formula, symmetry, system, method, remark, density of states within about 0.4 eV of the Fermi level [states/eV per atom]
Pd₂PtHf, P4/mmm, "neutral antisite Hf on the Pt sublattice, supercell size: 32 atoms", HSE, "doubtful: the average over energy may be far from the value at the Fermi level itself, and can even change the other way", 0.254